First-principles data

crystal  system  theory  enthalpy of mixing from the two-dimensional end members WMoSe$_{4}$ and WMoTe$_{4}$ of the same structure type [meV per atom]
MoWTeSe$_{3}$  two-dimensional (2D) nanosheet  DFT-PBEsol  8.471